DFT results

| formula | system | functional | remark | result |
|---|---|---|---|---|
| a shorted capacitor of polar (Pca21) Hf0.5Zr0.5O2 (001) between V-ended VN(111) electrodes | 8 cation planes thick, ordered alloy, rock-salt VN strained to fit the film, abrupt single-domain model, polarization counted from cubic fluorite, at the interface that the polarization points away from | r²SCAN+rVV10 | not checked against measurements | areal density of contacts from the film's O to the electrode's V 22.7 per nm²; shortest length of contacts from the film's O to the electrode's V 2.00 Å; mean length of contacts from the film's O to the electrode's V 2.17 Å; areal density of contacts from the film's Hf to the electrode's V 12.6 per nm²; shortest length of contacts from the film's Hf to the electrode's V 2.85 Å; mean length of contacts from the film's Hf to the electrode's V 3.41 Å |
| zero-bias junction of FE HfO$_{2}$(001) (Pca2_1) with N-terminated VN(111) on both sides | 8 cation planes thick, rock-salt VN strained to fit the film, abrupt single-domain model, polarization counted from cubic fluorite, at the interface that the polarization points toward | r²SCAN+rVV10 | not checked against measurements; an electrode reconstructed; the film reconstructed here | areal density of contacts from the film's O to the electrode's V 2.5 per nm²; shortest length of contacts from the film's O to the electrode's V 1.89 Å; mean length of contacts from the film's O to the electrode's V 1.95 Å; areal density of contacts from the film's Hf to the electrode's N 15.3 per nm²; shortest length of contacts from the film's Hf to the electrode's N 2.17 Å; mean length of contacts from the film's Hf to the electrode's N 2.50 Å |